Calculations on the Sc-Ni-Rh compound Sc<sub>2</sub>Ni<sub>3</sub>Rh in R-3m with r2SCAN meta-GGA yield a stiffness coefficient c<sub>11</sub> of 250 GPa, a stiffness coefficient c<sub>12</sub> of 130 GPa, a stiffness coefficient c<sub>13</sub> of 114 GPa, a stiffness coefficient c<sub>33</sub> of 263 GPa, a stiffness coefficient c<sub>44</sub> of 61.4 GPa and a stiffness coefficient c<sub>14</sub> of 16.1 GPa.
Calculations on the Ru-Pd-Al compound Ru<sub>4</sub>PdAl<sub>5</sub> in P4/mmm with r2SCAN meta-GGA yield an interband imaginary permittivity ε″ at 0.5 eV of 59, an interband imaginary permittivity ε″ at 0.75 eV of 24, an interband imaginary permittivity ε″ at 1 eV of 19, an interband imaginary permittivity ε″ at 1.25 eV of 9.1, an interband imaginary permittivity ε″ at 1.5 eV of 6.4 and an interband imaginary permittivity ε″ at 2 eV of 6.8.
With r2SCAN+U, we obtain for MgMn4O4F6 in P1 a valence band effective density of states N<sub>v</sub> at 300 K of 1.4e+21 cm^-3, a separation of the two highest valence bands in the VBM spin channel of 0.04 eV and a magnitude of the VBM offset between spin channels of 0.02 eV.
With r2SCAN meta-GGA, we obtain for platinum copper germanide (Pt<sub>2</sub>Cu<sub>5</sub>Ge) in Pbam an electron occupation of the 4p subshell per germanium atom of 3.1 and a band center ε_4p − E<sub>F</sub> of occupied Ge states of -5.14 eV.
With r2SCAN+rVV10, we obtain for Ba2GaSiP in P21/m a stiffness coefficient c<sub>11</sub> of 43.7 GPa, a stiffness coefficient c<sub>12</sub> of 15.4 GPa, a stiffness coefficient c<sub>13</sub> of 26.2 GPa, a stiffness coefficient c<sub>22</sub> of 88.5 GPa, a stiffness coefficient c<sub>23</sub> of 19.8 GPa and a stiffness coefficient c<sub>33</sub> of 58.5 GPa.
With r2SCAN meta-GGA, we obtain for the Y-Sc-Al compound YSc<sub>4</sub>Al<sub>5</sub> in P4/mmm a ΔE<sub>f</sub> of -0.46 eV/atom.
Calculations on the Y-Ru-Zn compound Y<sub>4</sub>RuZn<sub>3</sub> in Pmmm with r2SCAN meta-GGA yield a ratio of absorption cross-section to particle volume for a small sphere suspended in water at wavelengths of 400 to 700 nm of 16 μm²/μm³ and a ratio of absorption cross-section to particle volume for a small sphere suspended in water at wavelengths of 700 to 1350 nm of 8.6 μm²/μm³.
Calculations on V6FeCo in P4/mmm with r2SCAN meta-GGA yield a bulk elastic modulus of 161 GPa.
Calculations on the Ba-Ag-Au compound Ba<sub>3</sub>AgAu<sub>3</sub> in Imm2 with r2SCAN meta-GGA yield an interband imaginary permittivity ε″ at 3 eV of 5.1 and an interband imaginary permittivity ε″ at 5 eV of 4.6.
Calculations on strontium cadmium fluoride (SrCd<sub>2</sub>F<sub>6</sub>) in P-31m with r2SCAN with spin–orbit coupling yield a magnitude of the valence-band spin splitting of 0.00 meV, a spin-splitting parameter α of the valence band of 0.00 eV Å, a spin splitting Δ<sub>CB</sub> of 0.00 meV and a conduction-band spin-splitting constant α of 0.00 eV Å.
With r2SCAN+U, we obtain for lithium indium neptunium bromide (LiInNpBr<sub>6</sub>) in P-31c an unsigned on-site spin magnetic moment (Np, w/ SOC) of 2.86 μB.
Calculations on lanthanum copper phosphide (LaCuP) in P6<sub>3</sub>/mmc with r2SCAN meta-GGA yield a computed energy band gap of 0.00 eV.
With r2SCAN meta-GGA, we obtain for Ti3Tc2Ag in P4/mmm a mean imaginary dielectric constant ε₂ due to interband transitions at wavelengths of 800 to 2500 nm of 31.
With r2SCAN+rVV10, we obtain for tantalum tungsten telluride (Ta<sub>2</sub>WTe<sub>6</sub>) in C2/m (remark: metallic, and in good metals electrons carry most of the heat) a Pugh ratio (K/G) of 1.61, a longitudinal wave velocity of 2.81 km/s, a transverse elastic wave velocity v<sub>t</sub> of 1.64 km/s, a mean acoustic wave velocity of 1.82 km/s, a T<sub>Debye</sub> of 181 K and a lower limit of lattice thermal conductivity of 0.38 W/(m·K).
With r2SCAN meta-GGA, we obtain for the La-Rh-Sn compound LaRh<sub>2</sub>Sn<sub>2</sub> in I4/mmm an electron occupation of the 5s subshell per tin atom of 1.3, a band center ε_5s − E<sub>F</sub> of occupied Sn states of -8.13 eV, an electron occupation of the 5p subshell per tin atom of 2.7 and a band center ε_5p − E<sub>F</sub> of occupied Sn states of -3.20 eV.
Calculations on the Rh-Zn-In compound Rh<sub>5</sub>Zn<sub>4</sub>In in P4/mmm with r2SCAN meta-GGA yield a plasma frequency of 6.16 eV, a v<sub>F</sub>,rms of 7.20 ×10⁵ m/s, a figure of merit ρ<sub>0λ</sub> of 9.78 ×10⁻¹⁶ Ω m², a lowest plasma frequency ω<sub>p</sub> of 5.26 eV, a maximum plasma frequency of 6.56 eV and a ρλ product along the best axis of 8.50 ×10⁻¹⁶ Ω m².